With r²SCAN-D4//ωB97X-D3(BJ), we obtain for the gas-phase ion-pair formation e⁻ + Nb(NMe2) → Nb⁺ + NMe2⁻ + e⁻ (remark: not checked against measurements; an atom's spin-orbit lowering may be too small) a thermochemical onset at 0 K of 10.01 eV.

With HSE06+D3(BJ)//r²SCAN+rVV10, we obtain for Pt_6/m-HfO₂(-111) (clean surface) (before reaction with the surface) (remark: the same calculation in r2SCAN+rVV10 missed its lab check; rests on an intact structure that is metastable against reacting with the surface; the flat form isn't level) an energy of the heaped or upright form less the flat-lying form of -0.39 eV.

Calculations on sodium at the aluminum position (Na_{Al}) in 2H-aluminum nitride (minimum-energy configuration at every charge state) with HSE06 hybrid DFT (remark: not checked against measurements) yield a formation enthalpy change ΔH_f of the defect (q = -2, E_F = E_VBM) at -1.5% hydrostatic volumetric strain of 200 meV, a formation enthalpy change ΔH_f of the defect (q = -2, E_F = E_VBM) at +1.5% hydrostatic volumetric strain of -205 meV, a change in defect formation energy at -2% biaxial strain in the (001) plane for charge state -2, with the Fermi level at the VBM of 817 meV, a change in defect formation energy at +2% biaxial strain in the (001) plane for charge state -2, with the Fermi level at the VBM of -904 meV, a change in defect formation energy at -1% strain under uniaxial stress along [100] for charge state -2, most favorable orientation, Fermi level at the VBM of 156 meV and a change in defect formation energy at +1% strain under uniaxial stress along [100] for charge state -2, most favorable orientation, Fermi level at the VBM of -165 meV.

Calculations on a C atom (in C2H5; bonded to 3 H and C) of reacted AlEt3 (split into C4H10Al (on Ni) and C2H5 (on Si)) on clean NiSi(010) slab (Miller indices referred to the Pnma cell with b shortest) (at a coverage of 0.89/nm²) with r²SCAN on r²SCAN+rVV10 geometries (remark: the thin slab distorts; the surface is metastable, as it has a lower form; other products may be lower) yield a ground-state Bader charge of C of -0.03 e, a Bader charge of C with the core hole (hole charge included) of -1.13 e and an extra electrons in the adsorbate's Bader volumes with the core hole relative to the ground state (overestimate of charge transfer) of 0.43.